DFT results

Calculations on V_C near the interface in SiO₂/4H-SiC model 3, with SiO₂ on both polar faces (site bound to 4 Si in 4H-SiC, 1.2 Å from interface 1, where its (0001) silicon face meets SiO₂) with r²SCAN (remark: one site in one model; not converged with the cell's size; the same calculation in HSE06 missed its lab check) yield a transition level above valence band of 4H-SiC (-1/-2) of 2.49 eV.